Simulation summary

- KLi6NaO8Pb2 in P1: AM05 (remark: doubtful: it includes the strain energy of another functional's geometry) ΔE_mix vs. P-1 KLi3PbO4 and P-1 NaLi3PbO4 5.994 meV/atom